Simulation summary

crystal, space group, theory, result
Ce3FeAlS7, P63, DFT-r2SCAN, nearest neighbours (Al–S) 2.22 Å; nearest neighbours (Fe–S) 2.50 Å; nearest neighbours (Ce–S) 2.86 Å
La6RhSe5, C2/m, r2SCAN+rVV10, field gradient Vzz (Rh) -5.41 ×10²¹ V/m²; field gradient's asymmetry (Rh) 0.15
Sc4CoNi2Cu, R-3m, DFT-r2SCAN, mean Bader basin volume (Sc) 11.0 Å³; mean Bader basin volume (Co) 20.6 Å³; mean Bader basin volume (Ni) 21.3 Å³; mean Bader basin volume (Cu) 20.5 Å³
Zr2Pd2P3, C2/m, DFT-r2SCAN, shear modulus 68.0 GPa; Young's modulus 177 GPa; Poisson ratio 0.30; density 6.90 g/cm³; hydrostatic bulk modulus 144 GPa; universal anisotropy index 0.34